Simulation summary

At the r2SCAN+rVV10 level, the reaction O-H* + MoOCl4 → O-MoOCl3* + HCl at a full inhibitor layer of ethanol (bound by EtOH + OH* → C2H5O* + H2O; 3.4 per nm²) on amorphous SiO2 surface with an OH density of 4.1 nm⁻² (1.45 nm² cell) (remark: one patch of a glass that a learned potential made; the slab has a lower form) shows a net Bader charge of the reacting O atom at the TS of -1.38 e, a net Bader charge of the reacting H atom at the TS of 0.52 e, a net Bader charge of the reacting Mo atom at the TS of 2.48 e and a net Bader charge of the reacting Cl atom at the TS of -0.53 e. At the r2SCAN+rVV10 level, the reaction O-H* + MoO2Cl2 → O-MoO2Cl* + HCl at a full inhibitor layer of hexafluoroacetylacetone (enol) (bound by Hhfac + OH* → C5HO2F6* + H2O; 2.7 per nm²), less one molecule per cell, on amorphous Al2O3 surface with an OH density of 7.2 nm⁻² (1.11 nm² cell) (remark: one patch of a glass that a learned potential made; the slab has a lower form) shows a net Bader charge of the reacting O atom at the TS of -1.46 e, a net Bader charge of the reacting H atom at the TS of 0.56 e, a net Bader charge of the reacting Mo atom at the TS of 2.62 e and a net Bader charge of the reacting Cl atom at the TS of -0.67 e. At the r2SCAN+rVV10 level, the reaction O-H* + HfI4 → O-HfI3* + HI at a full inhibitor layer of butanethiol (bound by BuSH + OH* → C4H9S* + H2O; 3.3 per nm²) on amorphous HfO2 surface with an OH density of 6.7 nm⁻² (1.19 nm² cell) (remark: one patch of a glass that a learned potential made) shows a net Bader charge of the reacting O atom at the TS of -1.25 e, a net Bader charge of the reacting H atom at the TS of 0.05 e, a net Bader charge of the reacting Hf atom at the TS of 2.24 e and a net Bader charge of the reacting I atom at the TS of -0.01 e. At the r2SCAN+rVV10 level, the reaction O-H* + Ru(EtCp)2 → O-Ru(EtCp)* + EtCpH (Ru(EtCp)2 = bis(ethylcyclopentadienyl)ruthenium) at a full inhibitor layer of acetic acid (bound by AcOH + OH* → C2H3O2* + H2O; 4.1 per nm²), less one molecule per cell, on amorphous TiO2 with 4.1 OH per nm² (1.46 nm² cell) (remark: an unconfirmed saddle; one patch of a glass that a learned potential made) shows a net Bader charge of the reacting O atom at the TS of -1.10 e, a net Bader charge of the reacting H atom at the TS of 0.44 e, a net Bader charge of the reacting Ru atom at the TS of 0.80 e and a net Bader charge of the reacting C atom at the TS of -0.18 e.